Crystal & Symmetry & Method & Calculated bandgap energy [eV] \\
\hline
Cd1 Ge2 Y2 & P4/mbm, #127 & DFT (r2SCAN) & 0.00 \\
Ag2 Mg2 Sn2 Sr1 & R$\bar{3}$m, #166 & DFT (r2SCAN) & 0.00 \\
Cl4 K2 S1 & I4/mmm, #139 & hybrid DFT (HSE06) & 3.43 \\
F7 Pa1 Pb1 & P2$_1$/m, #11 & hybrid DFT (HSE06) & 5.28 \\